DFT results

With optB86b-vdW, we obtain for monolayer HfSe2 on a polar monolayer of α-In2Se3-type Al2Se3 (1×1 on 1×1 cells, the polar layer strained to fit, the polar layer's dipole away from HfSe2, which lies on its sixfold side) (remark: not checked against measurements; sensitive to the choice of valence shells) an interlayer binding energy per unit area of 21.62 meV Å⁻² and an interlayer distance between facing atomic planes of 3.100 Å. Calculations on an ordered monolayer of the carboxylic acid C12H22O2 (R-COOH → RCOO* + ½ H2, R = undec-10-enyl) on bare TiN(100) (3.2 molecules per nm², 2 per cell) with rev-vdW-DF2 yield a number of tail bonds in the gauche conformation of 0 per cell, a mean number of adsorbate–substrate bonds of 2 per molecule and an average O–Ti bond length (molecule–surface) of 2.08 Å.